Calculated properties

Crystal  Space group  Case  Method  Remark  Result
V$_2$MoGe$_2$  P4/mbm  (110) plane strained biaxially by +2%  r2SCAN  -  electronic density of states near the Fermi level (within about 0.2 eV) 0.813 states/eV per atom; E(ε) − E(0) 10.85 meV/atom; mean in-plane normal stress in the tension-positive convention 5.915 GPa
Y4C3  I-43d  -  PET-OMat-S (machine-learned potential)  -  minimum optical phonon frequency ω$_{min}$ at the Γ point (imaginary modes negative) -36.06 cm-1
PTeSe3  P21/m  at 6 GPa  r2SCAN  doubtful  electronic density of states near the Fermi level (within about 0.2 eV) 0.377 states/eV per atom
CaCdSn  P6$_3$/mmc  -  HSE06  -  calculated bandgap 0.00 eV
Ca$_2$NbN$_3$  C2/c  (010) plane strained biaxially by -3%  HSE06  -  calculated smallest direct gap 3.359 eV
Cu$_2$Li$_2$MoO$_4$  C2/m  -  HSE06  doubtful  calculated smallest direct gap 0.439 eV
Ti$_3$Ag$_3$Au  Cmcm  Cmcm site ordering, fraction of unlike pairs = 56%  r2SCAN  -  electronic density of states near the Fermi level (within about 0.4 eV) 0.535 states/eV per atom; degree of spin polarisation around E$_F$ 12.88 %; largest local spin magnetic moment μ$_{spin}$ 0.522 μ_B
MgSc$_2$O  R$\bar{3}$m  -  BLYP  -  volume per atom 17.8 Å³ per atom
Mn$_2$SnSe$_4$  I$\bar{4}$2m  -  PBEsol  -  minimum optical phonon frequency ω$_{min}$ at the Γ point (imaginary modes negative) 44.01 cm-1
MnPtFe$_6$  P$\bar{6}$m2  -  rev-vdW-DF2  -  electronic density of states near the Fermi level (within about 0.2 eV) 1.327 states/eV per atom; degree of spin polarisation around E$_F$ -67.75 %; largest local spin magnetic moment μ$_{spin}$ 3.290 μ_B
MnFe5Al4  P4/mmm  -  PET-OMat-S (machine-learned potential)  without LO-TO splitting  top zone-centre optical mode 354 cm-1
V$_6$NiGa  Pm$\bar{3}$  -  SevenNet-0 (machine-learned potential)  -  polycrystalline shear modulus in the Voigt-Reuss-Hill approximation 44.45 GPa; Young's modulus E in the Hill approximation 122.3 GPa; elastic stiffness c11 223.2 GPa; elastic stiffness c12 134.9 GPa; elastic stiffness c44 44.67 GPa; VRH Poisson's ratio 0.376
C5H4Br2OS2  C2/c  -  rVV10  -  minimum optical phonon frequency ω$_{min}$ at the Γ point (imaginary modes negative) 40.98 cm-1
Cs2NaRhF6  Fm-3m  -  LDA  doubtful  hole effective mass (harmonic mean over directions) 8.073 m₀
CoNi2CuSn4  P3m1  +1.12% shear strain between [0001] and [11-20]  LDA  -  electronic density of states near the Fermi level (within about 0.2 eV) 0.575 states/eV per atom; E(ε) − E(0) 0.586 meV/atom; shear stress component 1.021 GPa
Rb2Ge2PAs  P3m1  -  SOGGA11  -  polycrystalline shear modulus in the Voigt-Reuss-Hill approximation 19.08 GPa; Young's modulus E in the Hill approximation 47.24 GPa; elastic stiffness c11 63.65 GPa; elastic stiffness c12 20.73 GPa; elastic stiffness c13 11.70 GPa
ordered InP$_{0.2}$Sb$_{0.8}$  R3m  -  PET-OMat-S (machine-learned potential)  without LO-TO splitting  top zone-centre optical mode 280 cm-1
C$_{12}$H$_{11}$Cl$_3$CoN$_6$  P$\bar{1}$  at 1 GPa  r2SCAN+SOC  -  largest local spin magnetic moment μ$_{spin}$ 2.556 μ_B; largest absolute orbital contribution to an atom's magnetic moment 0.088 μ_B
Co$_4$AgFe  Pmm2  -  HSE06  -  electronic density of states near the Fermi level (within about 0.2 eV) 0.327 states/eV per atom; degree of spin polarisation around E$_F$ -38.89 %; largest local spin magnetic moment μ$_{spin}$ 3.267 μ_B
C6H4Br2O2Te  Pc  on the lattice of C6H4Br2O2Se  DSH  -  calculated bandgap 4.40 eV
titanium monosilicide  Cmmm  -  LDA  -  electronic density of states near the Fermi level (within about 0.2 eV) 0.550 states/eV per atom; mean carrier speed at the Fermi energy 4.536 10⁵ m/s
Au$_4$Cu$_2$Li$_3$  C2/m  -  WC  -  electronic density of states near the Fermi level (within about 0.2 eV) 0.248 states/eV per atom
HfPd  P4/nmm  (110) plane strained biaxially by +1.5%  r2SCAN+rVV10  -  electronic density of states near the Fermi level (within about 0.2 eV) 0.817 states/eV per atom
Li$_2$ZnTi$_3$O$_8$  P2$_1$3  (001) plane strained biaxially by -1.6%  PET-MAD-S 1.6 (machine-learned potential)  -  E(ε) − E(0) 2.986 meV/atom; mean in-plane normal stress in the tension-positive convention -2.989 GPa